Simulation summary

| Compound | Space group | Case | Method | Remark | Binding energy (positive if they attract) (S_O(0) + v_Hf(-4) → S_O–v_Hf(-4)) [eV] |
|---|---|---|---|---|---|
| monoclinic HfO2 | P21/c | S on O's site next to a vacancy of Hf | PBE0 | S_O–v_Hf can rearrange into a lower defect; v_Hf(-4) may not be converged | 1.96 |